DFT results

We ran r2SCAN+rVV10 on the (107) surface plane of barium strontium bismuth oxide (BaSr3Bi2O) (#107) (Bi-terminated, with Ba, Sr, O (out of SrO) and Sr beneath, from the bulk band edges) and found that its ionization energy is 3.30 eV.
When the (001) K2CdSbS4H surface (#2) (K-terminated, with Sb beneath, from the bulk band edges) is calculated with HSE06, the ionization energy is 5.02 eV.
When the (10-11) surface plane of lead tin telluride (PbSnTe2) (#166) (terminated by half a layer of Sn, with Te beneath, from the bulk band edges) is calculated with r2SCAN+rVV10, the ionization energy is 4.39 eV.
When the (001) surface of RuGa3 (P42/mnm) (ending in half a plane of Ga over RuGa, from the bulk band edges) is calculated with HSE06, the ionization energy is 4.47 eV.
When the (10-11) Ba2NO6H3 surface (#189) (terminated by half a layer of OH, with Ba beneath, from the bulk band edges) is calculated with HSE06, the ionization energy is 5.97 eV.
When the (01-18) CdHgSeS surface (#160) (terminated by HgSe (out of CdHgSeS), with CdHgSeS beneath, from the bulk band edges) is calculated with HSE06, the ionization energy is 6.08 eV.
We ran r2SCAN+rVV10 on the (001) surface plane of magnesium mercury tin arsenide (MgHgSn2As4) (#82) (terminated by half a layer of As, with MgSn beneath, from the bulk band edges) and found that its ionization energy is 5.18 eV.
When the (110) surface plane of silver indium chromium selenide (AgInCr4Se8) (#216) (terminated by half a layer of Se, with Cr beneath, from the bulk band edges) is calculated with HSE06, the ionization energy is 5.54 eV.